crystal & symmetry & case & theory & remark & result \\
\hline
YSc$_3$O$_8$ & Cm, monoclinic & +0.8% (010) biaxial strain & DFT (PBEsol) & - & volume 11 Å³/atom \\
Ba$_2$LuFeO$_6$ & Fm$\bar{3}$m, cubic & - & DFT (r2SCAN) & not the ground state & volume 13 Å³/atom \\
LiBa$_4$AgC$_2$O$_{10}$ & I$\bar{4}$2m, tetragonal & - & DFT (PBEsol) & - & volume 14 Å³/atom \\
Sr$_2$TaNbO$_7$ & Cm, monoclinic & - & DFT (r2SCAN) & doubtful & electron effective mass 2.32 m_e \\
Nb6C2ON3 & Cm & - & hybrid DFT (HSE06) & - & density of states within about 0.4 eV of the Fermi level 0.114 states/eV per atom; energy of mixing from Nb3CN2 and Nb3CO2 in the Amm2 structure -59.45 meV/atom \\
Cu$_2$Al$_3$ & I4/mmm, tetragonal & - & hybrid DFT (HSE06) & - & calculated band gap 0.0 eV \\
SrSiO$_3$ & Pm$\bar{3}$m, cubic & uniaxial strain ∥ [110]: -1.6% & DFT (PBEsol) & without LO-TO splitting & highest zone-center phonon 661 cm-1 \\
HfNb3Se6 & R-3 & - & DFT (PBEsol) & - & elastic Debye temperature 278.6 K \\
ordered In$_{0.75}$Al$_{0.25}$P & I$\bar{4}$2m, tetragonal & - & DFT (PBEsol) & doubtful & static dielectric constant 13 \\
Cd$_3$SnSe$_4$ & I$\bar{4}$2m, tetragonal & uniaxially strained by +2% along [100], zero transverse strain & hybrid DFT (HSE06) & - & mean distance to the nearest neighbour 2.716 Å; shortest distance from Sn to its first shell of neighbours 2.911 Å; longest distance from Sn to its first shell of neighbours 2.911 Å \\
Ta$_2$NbIr & Fm$\bar{3}$m, cubic & - & DFT (PBEsol) & - & volume 16 Å³/atom \\
Y3Ni2O6 & I4/mmm & - & DFT (PBEsol) & - & density 6.224 g/cm³; mean distance to the nearest neighbour 2.059 Å; lattice constant a 3.789 Å; lattice constant c 17.85 Å; mean distance from the Y site to its 8 nearest neighbours 2.418 Å \\